Simulation summary

wurtzite BeO [P63mc], F on O's site next to Li on Be's site, charge 0, atom: Li with 3 O at 1.79 to 1.80 Å and 1 F at 1.85 Å, part of the defect by HSE06 ΔSCF on r²SCAN geometries (remark: such values missed their lab check, which had only other elements) → Li 1s core-level shift with respect to Li_Be in the -1 charge state 1.36 eV
AlN (aluminum nitride), Y_{Al}-Li_{Al}, charge -2, atom: Li with 4 N at 1.99 to 2.12 Å, part of the defect by r²SCAN ΔSCF (remark: such values missed their lab check, which had only other elements) → Li 1s core-level shift with respect to Li_Al in the -2 charge state 0.08 eV, initial-state Li 1s binding-energy shift with respect to the Li_Al defect with charge -2 0.14 eV, final-state contribution to the Li 1s core-level shift relative to Li on the Al site in charge state -2 -0.06 eV
GaN (gallium nitride), Li_{i}-Li_{Ga}, charge -1, atom: Li with 5 N at 1.90 to 2.38 Å, 1 Li at 1.92 Å and 4 Ga at 2.32 to 2.54 Å, part of the defect by PBEsol ΔSCF on r²SCAN geometries (remark: such values missed their lab check, which had only other elements) → Li 1s core-level shift with respect to Li_Ga in the -2 charge state 2.49 eV